harmonic transition-state theory on optB88-vdW//rev-vdW-DF2 gives the reaction cyclo[C(CH2CH3)CHCH(O)CHCH]* → (EtCp)* + O* on Ru(10-11) (remark: the same calculation in rev-vdW-DF2 missed its lab check on barriers) a log10 of the forward rate constant in s⁻¹ (200 °C) of 8.3, a log10 of the forward rate constant in s⁻¹ (300 °C) of 9.3, a log10 of the forward rate constant in s⁻¹ (400 °C) of 9.9 and a log10 of the backward rate constant in s⁻¹ (300 °C, per site at unit coverages) of -1.3.

harmonic transition-state theory on rev-vdW-DF2 gives the reaction N2* → 2 N* on Si-terminated HfSi(210) (axes b < c < a) (remark: this method missed its lab check on barriers) a log10 of the forward rate constant in s⁻¹ (200 °C) of 4.1, a log10 of the forward rate constant in s⁻¹ (300 °C) of 5.3, a log10 of the forward rate constant in s⁻¹ (400 °C) of 6.2, a log10 of the backward rate constant in s⁻¹ (300 °C, per site at unit coverages) of -10.1 and a log10 of the reaction probability per collision from the gas (300 °C) of -3.6.

harmonic transition-state theory on optB88-vdW//rev-vdW-DF2 gives the surface reaction CH3C(CH2)NC_ads → CH3C(CH2)N_ads + C_ads at the Ni/Si-terminated (111) surface of NiSi (remark: the same calculation in rev-vdW-DF2 missed its lab check on barriers; the surface itself rearranges; the barrier may be far too high, as the path may not begin at the reactant's lowest pose) a log10 of the forward rate constant in s⁻¹ (200 °C) of 0.5, a log10 of the forward rate constant in s⁻¹ (300 °C) of 2.9, a log10 of the forward rate constant in s⁻¹ (400 °C) of 4.6 and a log10 of the backward rate constant in s⁻¹ (300 °C, per site at unit coverages) of -1.1.

harmonic transition-state theory on optB88-vdW//rev-vdW-DF2 gives the reaction H2* → 2 H* on Si-terminated CoSi2(111) precovered with 16.1 Si per nm² (1.12 nm² cell) (remark: the same calculation in rev-vdW-DF2 missed its lab check on clean surfaces' barriers) a log10 of the forward rate constant in s⁻¹ (200 °C) of 1.5, a log10 of the forward rate constant in s⁻¹ (300 °C) of 2.8, a log10 of the forward rate constant in s⁻¹ (400 °C) of 3.7, a log10 of the backward rate constant in s⁻¹ (300 °C, per site at unit coverages) of 0.0 and a log10 of the reaction probability per collision from the gas (300 °C) of -8.3.

harmonic transition-state theory on rev-vdW-DF2 predicts that the reaction Al(iPr-amd)I* → AlI* + iPr-amd* on Al/Co-terminated CoAl(110) (iPr-amd: N,N'-diisopropylacetamidinate) (remark: this method missed its lab check on barriers; a bond is so stretched that an adsorbate may be little more than its pieces; the program warned about an electronic state; the barrier may be far too high, as the path may not begin at the reactant's lowest pose) has a log10 of the forward rate constant in s⁻¹ (200 °C) of -5.5, a log10 of the forward rate constant in s⁻¹ (300 °C) of -2.7 and a log10 of the forward rate constant in s⁻¹ (400 °C) of -0.7.

harmonic transition-state theory on r²SCAN+rVV10//rev-vdW-DF2 gives the reaction Ru(dmbd)(CO)2* → Ru(dmbd)(CO)* + CO* on Ru/Si-terminated CsCl-type RuSi(110) (dmbd: 2,3-dimethylbutadiene) (remark: the same calculation in rev-vdW-DF2 missed its lab check on barriers) a log10 of the forward rate constant in s⁻¹ (200 °C) of 11.1, a log10 of the forward rate constant in s⁻¹ (300 °C) of 11.3, a log10 of the forward rate constant in s⁻¹ (400 °C) of 11.5 and a log10 of the backward rate constant in s⁻¹ (300 °C, per site at unit coverages) of 5.8.

harmonic transition-state theory on optB88-vdW//rev-vdW-DF2 predicts that the reaction Rh(C2H4)(PF3)2* → Rh(PF3)2* + C2H4* on Al/Rh-terminated RhAl(110) (remark: the same calculation in rev-vdW-DF2 missed its lab check on barriers; no saddle was found on the path) has a log10 of the forward rate constant in s⁻¹ (200 °C) of 13.0, a log10 of the forward rate constant in s⁻¹ (300 °C) of 13.1, a log10 of the forward rate constant in s⁻¹ (400 °C) of 13.1 and a log10 of the backward rate constant in s⁻¹ (300 °C, per site at unit coverages) of 8.1.

harmonic transition-state theory on r²SCAN+rVV10//rev-vdW-DF2 predicts that the reaction Mo(PhEt)* + O* → Mo* + cyclo[C(CH2CH3)(O)CHCHCHCHCH]* on Mo(321) (PhEt: ethylbenzene) (remark: the same calculation in rev-vdW-DF2 missed its lab check on barriers; the saddle is only one stage's, and another may be higher; the barrier may be too low, as DFT didn't follow the whole path; DFT didn't follow the whole path) has a log10 of the forward rate constant in s⁻¹ (200 °C, per site at unit coverages) of -15.5, a log10 of the forward rate constant in s⁻¹ (300 °C, per site at unit coverages) of -10.5, a log10 of the forward rate constant in s⁻¹ (400 °C, per site at unit coverages) of -7.1 and a log10 of the backward rate constant in s⁻¹ (300 °C, per site at unit coverages) of 5.8.

harmonic transition-state theory on optB88-vdW//rev-vdW-DF2 predicts that the reaction Rh(acac)3* + H* → Rh(acac)2* + Hacac* on Rh(111) (Hacac: acetylacetone (enol), acac: acetylacetonate) (remark: the same calculation in rev-vdW-DF2 missed its lab check on barriers; only an estimate, as no saddle converged) has a log10 of the forward rate constant in s⁻¹ (200 °C, per site at unit coverages) of -2.3, a log10 of the forward rate constant in s⁻¹ (300 °C, per site at unit coverages) of 0.6, a log10 of the forward rate constant in s⁻¹ (400 °C, per site at unit coverages) of 2.6 and a log10 of the backward rate constant in s⁻¹ (300 °C, per site at unit coverages) of -6.8.

harmonic transition-state theory on r²SCAN+rVV10//rev-vdW-DF2 predicts that Al(CH3)Cl2(ads) → AlCl2(ads) + CH3(ads) on Ni(111) (remark: the same calculation in rev-vdW-DF2 missed its lab check on barriers; a bond is so stretched that an adsorbate may be little more than its pieces; no saddle, as the path falls straight to the products) has a log10 of the forward rate constant in s⁻¹ (200 °C) of 9.7, a log10 of the forward rate constant in s⁻¹ (300 °C) of 10.1 and a log10 of the forward rate constant in s⁻¹ (400 °C) of 10.3.

harmonic transition-state theory on RPBE//rev-vdW-DF2 gives the reaction CO* → C* + O* on Si-terminated IrSi(011) (axes b < a < c) a log10 of the forward rate constant in s⁻¹ (200 °C) of -13.2, a log10 of the forward rate constant in s⁻¹ (300 °C) of -8.7, a log10 of the forward rate constant in s⁻¹ (400 °C) of -5.5, a log10 of the backward rate constant in s⁻¹ (300 °C, per site at unit coverages) of 8.5 and a log10 of the reaction probability per collision from the gas (300 °C) of -16.1.

harmonic transition-state theory on RPBE//rev-vdW-DF2 gives NH2NH(ads) → NH2(ads) + NH(ads) on Ir(211) a log10 of the forward rate constant in s⁻¹ (200 °C) of 10.9, a log10 of the forward rate constant in s⁻¹ (300 °C) of 11.5, a log10 of the forward rate constant in s⁻¹ (400 °C) of 12.0 and a log10 of the backward rate constant in s⁻¹ (300 °C, per site at unit coverages) of -7.1.

harmonic transition-state theory on RPBE//rev-vdW-DF2 gives the reaction SiI2N(CH3)2* → SiIN(CH3)2* + I* on Si-terminated C54-TiSi2(111) a log10 of the forward rate constant in s⁻¹ (200 °C) of 9.6, a log10 of the forward rate constant in s⁻¹ (300 °C) of 10.2, a log10 of the forward rate constant in s⁻¹ (400 °C) of 10.6 and a log10 of the backward rate constant in s⁻¹ (300 °C, per site at unit coverages) of 8.3.

harmonic transition-state theory on r²SCAN+rVV10//rev-vdW-DF2 gives NH2* -> NH* + H* on PtSi(011) with Si termination, in the b < a < c setting (remark: the same calculation in rev-vdW-DF2 missed its lab check on barriers) a log10 of the forward rate constant in s⁻¹ (200 °C) of -6.9, a log10 of the forward rate constant in s⁻¹ (300 °C) of -3.5 and a log10 of the forward rate constant in s⁻¹ (400 °C) of -1.1.

harmonic transition-state theory on r²SCAN+rVV10//rev-vdW-DF2 predicts that SiClF2(a) → SiClF(a) + F(a) on the Si-terminated (10-12) face of TaSi2 (remark: the same calculation in rev-vdW-DF2 missed its lab check on barriers) has a log10 of the forward rate constant in s⁻¹ (200 °C) of 9.0, a log10 of the forward rate constant in s⁻¹ (300 °C) of 9.8 and a log10 of the forward rate constant in s⁻¹ (400 °C) of 10.4.

harmonic transition-state theory on rev-vdW-DF2 predicts that the bond-breaking step that turns adsorbed AlH3Br into adsorbed AlH2Br plus hydrogen adatom on Al/Sc-terminated Al3Sc(111) (remark: this method missed its lab check on barriers; the saddle has no imaginary mode on a rigid slab; the saddle is mainly another motion than the bond's breaking) has a log10 of the forward rate constant in s⁻¹ (200 °C) of 11.7, a log10 of the forward rate constant in s⁻¹ (300 °C) of 11.6, a log10 of the forward rate constant in s⁻¹ (400 °C) of 11.6 and a log10 of the backward rate constant in s⁻¹ (300 °C, per site at unit coverages) of 7.7.